Computed values

Compound  Space group  System  Method  Remark  E_seg at the site nearest the fault plane, negative for binding [eV]  ΔE_seg (most favorable site near the fault, negative = segregation favored) [eV]
SiC  F-43m  Si on C's site at the intrinsic stacking fault on (111), charge 0  HSE06 on r2SCAN geometries (VASP)  not checked against measurements  -0.007  -0.018